Computed values

| Formula | Symmetry | System | Theory | Remark | Result |
|---|---|---|---|---|---|
| Sc4GeTe4 | No. 12 | - | r2SCAN+rVV10 | - | one-dimensional r.m.s. amplitude of vibration of scandium atoms at 0 K 0.048 angstrom; one-dimensional r.m.s. amplitude of vibration of germanium atoms at 0 K 0.040 angstrom; one-dimensional r.m.s. amplitude of vibration of tellurium atoms at 0 K 0.038 angstrom |
| barium yttrium gold oxide (Ba2YAuO6) | No. 225 | 600 K | r²SCAN | - | third-order force as a percentage of the second-order force for classical thermal displacements 20; percentage contribution of four-phonon processes to the scattering of heat-carrying phonons 32; tunnelling contribution as a percentage of thermal conductivity 16 |
| cobalt ruthenium fluoride (CoRuF6) | No. 148 | - | r2SCAN+U | - | cobalt phonon band centre 212 1/cm; ruthenium phonon band centre 274 1/cm; fluorine phonon band centre 312 1/cm |
| strontium ruthenium oxide (SrRuO3) | No. 20 | - | PBEsol+U | has imaginary modes | ε_inf 9.82; refractive index (RI) 3.13; optical birefringence 0.365; below-bandgap Fresnel reflectance 0.267; clamped-ion polarisability 11.3 Å³ per formula unit; maximum polar-mode LO frequency ωLO 708 1/cm |
| tin oxide (SnO) | No. 31 | 300 K | r2SCAN+rVV10 | - | phonon thermal conductivity in the a direction inside one 100 nm grain 14 W/m·K; κL ∥ b (within one 100 nm grain) 1.7 W/m·K; intragrain lattice thermal conductivity along c for a grain size of 100 nm 3.4 W/m·K |
| Mg2Ga2Se5 | P-3m1 | holes | HSE06 + SOC | - | thermoelectric power at 300 K and a carrier density of 1e+18 cm⁻³ 460 μV/K; thermoelectric power at 300 K and a carrier density of 1e+19 cm⁻³ 263 μV/K; thermoelectric power at 300 K and a carrier density of 1e+20 cm⁻³ 95 μV/K; thermoelectric power at 300 K and a carrier density of 1e+21 cm⁻³ 61 μV/K |
| PtSeS | No. 12 | - | r2SCAN+rVV10 | without LO-TO splitting | highest optical phonon frequency at Γ 337 1/cm |
| Zn2CoO4 | P4122 | - | r2SCAN+U | without LO-TO splitting | highest optical phonon frequency at Γ 673 1/cm |
| MnInCr2O6 | P1 | - | r2SCAN+U | - | phonon free energy at 50 K 71 meV/atom; phonon free energy at 100 K 70 meV/atom; phonon free energy at 200 K 64 meV/atom; phonon free energy at 298 K 50 meV/atom; phonon free energy at 600 K -26 meV/atom; phonon free energy at 1000 K -182 meV/atom |
| PtIn6Ge2O9 | No. 225 | electron transport | r2SCAN + SOC | - | maximum power factor per unit relaxation time (PF/τ) at 300 K 8.2 ×10¹⁰ W/(m K² s); maximum power factor per unit relaxation time (PF/τ) at 600 K 24 ×10¹⁰ W/(m K² s); maximum power factor per unit relaxation time (PF/τ) at 900 K 42 ×10¹⁰ W/(m K² s) |
| Co2O(PO4) | C2/c | - | r2SCAN+U | - | mean Co on-site force constant 214 N/m; mean P on-site force constant 971 N/m; mean O on-site force constant 314 N/m |
| Sc8C3N | No. 166 | - | r²SCAN | - | resistivity ρa at T = 300 K 22 μΩ-cm; ρc(300 K) 110 μΩ-cm |
| barium calcium gallium oxide (BaCaGa4O8) | No. 44 | 300 K | r²SCAN | - | third-order force as a percentage of the second-order force for classical thermal displacements 18; percentage contribution of four-phonon processes to the scattering of heat-carrying phonons 12; tunnelling contribution as a percentage of thermal conductivity 13 |
| TaO(PO4) | Pnma | holes | r2SCAN + SOC | - | maximum power factor per unit relaxation time (PF/τ) at 300 K 16 ×10¹⁰ W/(m K² s); maximum power factor per unit relaxation time (PF/τ) at 600 K 22 ×10¹⁰ W/(m K² s); maximum power factor per unit relaxation time (PF/τ) at 900 K 25 ×10¹⁰ W/(m K² s) |
| cerium hafnium oxide (CeHf3O8) | No. 1 | - | r²SCAN | signs depend on the cell's orientation | piezoelectric constant d31 -1.0 pC/N; piezoelectric constant d32 0.3 pC/N; piezoelectric constant d33 3.2 pC/N; piezoelectric constant d34 -0.4 pC/N; piezoelectric constant d35 0.1 pC/N; piezoelectric constant d36 6.0 pC/N |
| Ta-Mn-Co-Al compound TaMnCoAl | No. 216 | - | HSE06 + SOC | - | intrinsic conductivity normalised by the relaxation time τ at 900 K 0.0050 ×10¹⁸ per Ω m s |